Simulation summary

Ag2Pd in C2/m, (100) surface, 6.9 Å slab; DFT-PBE (remark: doubtful: it includes the strain energy of another functional's geometry); specific surface energy: 1.01 J m-2
Pb4SSe2Te in Pmm2, neutral selenium vacancy (site 2 of 2), 32-atom supercell, referenced to the pure elements; DFT-PBEsol; ΔE_f: 2.12 eV
Zn2MgSi3N6 in Cm; r²SCAN+rVV10; energy of mixing ΔE_mix (reference states: ZnSiN2 and MgSiN2, both in space group R3m): -7.585 meV/atom
Ga4Fe2WMoGe4 in I-42m; DFT (r2SCAN) (remark: doubtful: it includes the strain energy of another functional's geometry); energy of mixing ΔE_mix (reference states: MoFeGa2Ge2 and WFeGa2Ge2, both in space group P-4m2): -0.505 meV/atom
GaAlSbBi in P3m1, +0.75% biaxial strain in the (0001) plane, indexed on the ordered cell; DFT-PBE; unit cell dimension a: 4.494 Å; cell parameter along the c axis: 7.334 Å
SnSi5C4Ge2 in P3m1, phosphorus dopant on a germanium site (3-fold site), with 25% phosphorus; PBE+D3; N(E) within ~0.4 eV of E_F: 0.234 states/eV per atom
Pt2Si3 in P6_3/mmc, neutral platinum on the silicon site (4-fold site), 30 atoms/cell; DFT-PBEsol; N(E) within ~0.4 eV of E_F: 0.286 states/eV per atom
SrNaP in P-62m, (10-10) surface, 6.7 Å slab; DFT-PBEsol (remark: doubtful: it includes the strain energy of another functional's geometry); specific surface energy: 0.76 J m-2
Co3Ir2 in Immm, (001) surface, 6.5 Å slab; BLYP; electron work function: 4.04 eV
ZnMgO2 in R3m, (11-20) surface, 9.8 Å slab; PBE0@PBE; conduction band minimum below the vacuum level: 3.15 eV
Cd2SSe in P3m1, (11-20) surface, 8.4 Å slab; HSE06@PBE; ionization potential: 6.58 eV
L11 PtCo; DFT-PBE; magnetic moment per atom: 1.09 μ_B/atom; vs observed: PtCo (CuAu type, P4/mmm): saturation moment per atom = 1 μB (0 K, ordered state)
AlGaNAs in P3m1, (11-20) surface, 3.6 Å slab; DFT-PBE; specific surface energy: 0.07 J m-2
CuPt-ordered In2PAs in R3m, (11-20) surface, 8.5 Å film; PBE+D3(BJ); conduction band minimum below the vacuum level: 3.96 eV
GaNi4La in P-6m2; PET-OMat-S (machine-learned potential); volume: 15.0 Å^3/atom
ZrHfS2Te2, chlorine dopant on a sulfur site (next to 2 Hf and 1 Zr) in a sheet, site fraction 1/12; optB88-vdW (remark: doubtful); electron work function: 4.81 eV
Ni2PtFe3 in C2/m, (100) surface, 3.8 Å slab; DFT-PBEsol; mean nearest-neighbour distance: 2.381 Å; slab thickness between the outermost nuclei: 2.342 Å; minimum distance between any two atoms: 2.334 Å
wolframite-type ScNbO4 in P2/c, (001) surface, 7.6 Å film; DFT-PBEsol; specific surface energy: 1.39 J m-2
PbSb2Te4 in R-3m, sheet, 2 layers; DFT (LDA); conduction band minimum below the vacuum level: 4.68 eV
NbWSe4 in P-6m2, Sb substituting for W, 1 in 4; DFT (LDA) (remark: doubtful); N(E) within ~0.4 eV of E_F: 0.542 states/eV per atom
CdMgTe2 in R3m, neutral magnesium on the cadmium site, 28-atom supercell, referenced to the pure elements; PET-OMat-S (machine-learned potential); ΔE_f: -0.84 eV
NiClI in R3m; PET-OMat-S+D3(BJ) (machine-learned potential); lowest zone-centre optic mode frequency (negative when imaginary): 111.1 1/cm
ZnBe2F6 in C222; PBE+D3(BJ) (remark: doubtful: it includes the strain energy of another functional's geometry); energy of mixing ΔE_mix (reference states: BeF2 and ZnF2, both in space group P6222): -35.80 meV/atom
TiGeSi in C2/c, (001) surface, 10.9 Å film; DFT (r2SCAN) (remark: doubtful: it includes the strain energy of another functional's geometry); specific surface energy: 1.82 J m-2